First-principles data

Task: estimate the r2SCAN+rVV10 result for C9H10HoNO9 (P-1).
Answer: G-modulus 13.3 GPa, E-modulus 33.1 GPa, negative ratio of transverse to axial strain 0.24, crystal density 2.51 g/cm^3, bulk modulus 17.8 GPa and universal anisotropic index 3.8

Task: estimate the r2SCAN result for monoclinic Pb<sub>3</sub>As<sub>2</sub>O<sub>8</sub> (P2<sub>1</sub>/c, #14).
Answer: G-modulus 25.1 GPa, E-modulus 64.2 GPa, negative ratio of transverse to axial strain 0.28, crystal density 7.46 g/cm^3, bulk modulus 45.8 GPa and universal anisotropic index 0.87
As measured, it has a density of 7.8 g/cm³.

Q: What does r2SCAN give for tetragonal ZnAuMg<sub>2</sub>Sr (I4mm, #107)?
A: The G-modulus is 20.0 GPa, the E-modulus is 52.5 GPa, the negative ratio of transverse to axial strain is 0.32, the crystal density is 5.57 g/cm^3, the bulk modulus is 47.1 GPa and the universal anisotropic index is 0.59.

Task: estimate the r2SCAN result for tetragonal Ga<sub>4</sub>InCu<sub>3</sub>La<sub>2</sub> (P-4m2, #115).
Answer: G-modulus 49.1 GPa, E-modulus 124 GPa, negative ratio of transverse to axial strain 0.26, crystal density 7.38 g/cm^3, bulk modulus 87.5 GPa and universal anisotropic index 0.38

Q: What does r2SCAN give for tetragonal Sr<sub>3</sub>SiO<sub>5</sub> (I4/mcm, #140)?
A: The G-modulus is 56.7 GPa, the E-modulus is 142 GPa, the negative ratio of transverse to axial strain is 0.25, the crystal density is 4.83 g/cm^3, the bulk modulus is 94.3 GPa and the universal anisotropic index is 0.25.

Q: What does r2SCAN give for Ba2Ag3Zn4Al (P-4m2)?
A: The G-modulus is 11.4 GPa, the E-modulus is 31.8 GPa, the negative ratio of transverse to axial strain is 0.39, the crystal density is 6.38 g/cm^3, the bulk modulus is 50.3 GPa and the universal anisotropic index is 3.7.

Task: estimate the r2SCAN result for SrIr2Ge2 (I4/mmm).
Answer: G-modulus 72.5 GPa, E-modulus 177 GPa, negative ratio of transverse to axial strain 0.22, crystal density 10.8 g/cm^3, bulk modulus 97.7 GPa and universal anisotropic index 0.51

Task: estimate the r2SCAN result for hexagonal PdZrMg (P-62m, #189).
Answer: G-modulus 24.5 GPa, E-modulus 68.3 GPa, negative ratio of transverse to axial strain 0.40, crystal density 6.47 g/cm^3, bulk modulus 108 GPa and universal anisotropic index 2.3

Task: estimate the r2SCAN result for tetragonal BiAlNi<sub>2</sub>Hf<sub>2</sub> (I-42d, #122).
Answer: G-modulus 79.8 GPa, E-modulus 199 GPa, negative ratio of transverse to axial strain 0.24, crystal density 10.6 g/cm^3, bulk modulus 130 GPa and universal anisotropic index 0.03

Q: What does r2SCAN give for Mg2Au3Zn (P4/mmm)?
A: The G-modulus is 31.2 GPa, the E-modulus is 85.1 GPa, the negative ratio of transverse to axial strain is 0.36, the crystal density is 11.6 g/cm^3, the bulk modulus is 104 GPa and the universal anisotropic index is 3.2.

Task: estimate the r2SCAN+U result for Ca2NiAsO6 (P21/m).
Answer: G-modulus 79.3 GPa, E-modulus 203 GPa, negative ratio of transverse to axial strain 0.28, crystal density 4.88 g/cm^3, bulk modulus 154 GPa and universal anisotropic index 0.53

Task: estimate the r2SCAN result for hexagonal Zn<sub>6</sub>Sc<sub>2</sub>Y (P6/mmm, #191).
Answer: G-modulus 52.8 GPa, E-modulus 130 GPa, negative ratio of transverse to axial strain 0.23, crystal density 5.83 g/cm^3, bulk modulus 78.3 GPa and universal anisotropic index 0.39

Task: estimate the r2SCAN result for tetragonal NaRbO (P4/nmm, #129).
Answer: G-modulus 17.8 GPa, E-modulus 46.6 GPa, negative ratio of transverse to axial strain 0.31, crystal density 3.88 g/cm^3, bulk modulus 40.2 GPa and universal anisotropic index 0.57

Task: estimate the r2SCAN result for TiRh6Ir (Fm-3m).
Answer: G-modulus 163 GPa, E-modulus 410 GPa, negative ratio of transverse to axial strain 0.26, crystal density 12.8 g/cm^3, bulk modulus 281 GPa and universal anisotropic index 0.34

Q: What does r2SCAN give for triclinic MoPrO<sub>4</sub>Br (P-1, #2)?
A: The G-modulus is 19.8 GPa, the E-modulus is 52.7 GPa, the negative ratio of transverse to axial strain is 0.33, the crystal density is 4.66 g/cm^3, the bulk modulus is 46.7 GPa and the universal anisotropic index is 4.1.

Q: What does r2SCAN give for orthorhombic Au<sub>3</sub>RhSc<sub>4</sub> (Pmmm, #47)?
A: The G-modulus is 39.3 GPa, the E-modulus is 107 GPa, the negative ratio of transverse to axial strain is 0.36, the crystal density is 9.70 g/cm^3, the bulk modulus is 123 GPa and the universal anisotropic index is 0.53.

Q: What does r2SCAN give for Mg6RhSb2 (P-62m)?
A: The G-modulus is 20.6 GPa, the E-modulus is 54.9 GPa, the negative ratio of transverse to axial strain is 0.33, the crystal density is 4.19 g/cm^3, the bulk modulus is 54.0 GPa and the universal anisotropic index is 0.15.

Q: What does r2SCAN give for ZrCu2P2 (P-3m1)?
A: The G-modulus is 67.0 GPa, the E-modulus is 173 GPa, the negative ratio of transverse to axial strain is 0.29, the crystal density is 6.04 g/cm^3, the bulk modulus is 138 GPa and the universal anisotropic index is 0.55.

Task: estimate the r2SCAN result for hexagonal Tl<sub>2</sub>Eu (P6<sub>3</sub>/mmc, #194).
Answer: G-modulus 22.3 GPa, E-modulus 55.9 GPa, negative ratio of transverse to axial strain 0.25, crystal density 10.3 g/cm^3, bulk modulus 36.2 GPa and universal anisotropic index 0.46

Q: What does r2SCAN give for SrPt2AlSi (P4/nmm)?
A: The G-modulus is 34.5 GPa, the E-modulus is 94.1 GPa, the negative ratio of transverse to axial strain is 0.37, the crystal density is 9.33 g/cm^3, the bulk modulus is 116 GPa and the universal anisotropic index is 1.3.

Q: What does r2SCAN+rVV10 give for tetragonal Cs<sub>2</sub>TeBr<sub>4</sub>Cl<sub>2</sub> (I4/mmm, #139)?
A: The G-modulus is 8.6 GPa, the E-modulus is 21.8 GPa, the negative ratio of transverse to axial strain is 0.26, the crystal density is 4.23 g/cm^3, the bulk modulus is 15.3 GPa and the universal anisotropic index is 0.41.

Q: What does r2SCAN+rVV10 give for rhombohedral In<sub>3</sub>Te<sub>2</sub> (R-3m, #166)?
A: The G-modulus is 20.5 GPa, the E-modulus is 52.0 GPa, the negative ratio of transverse to axial strain is 0.27, the crystal density is 6.61 g/cm^3, the bulk modulus is 37.2 GPa and the universal anisotropic index is 1.4.

Q: What does r2SCAN give for Mn3Cu4Ge2 (P-62m)?
A: The G-modulus is 56.4 GPa, the E-modulus is 146 GPa, the negative ratio of transverse to axial strain is 0.29, the crystal density is 7.84 g/cm^3, the bulk modulus is 116 GPa and the universal anisotropic index is 0.38.

Q: What does r2SCAN give for cubic RhYTe (F-43m, #216)?
A: The G-modulus is 48.9 GPa, the E-modulus is 127 GPa, the negative ratio of transverse to axial strain is 0.30, the crystal density is 7.72 g/cm^3, the bulk modulus is 106 GPa and the universal anisotropic index is 0.03.